Computed values

Formula & Case & Method & Remark & Lowest segregation energy, referenced to a substitutional site in bulk NiAl (negative values favour segregation) [eV] \\
\hline
Cl on Al sites at the coincidence-matched interface of bilayer graphene with NiAl(110) & one solute atom per 1.04 nm², matched at 9:20 surface cells, rotated by 30°, graphene strained by 0.8% and -1.2% & RPBE+D4 & not checked against measurements; an idealized interface, with no sites tried inside the graphene; the solute relaxes over 1 Å off that site & -3.24 \\